Calculated properties

Calculations on Hf2SnS3Se3 (P3m1) (+3% biaxial strain in the (0001) plane, other dimensions held) with LDA yield a computed VBM–CBM gap of 0.28 eV.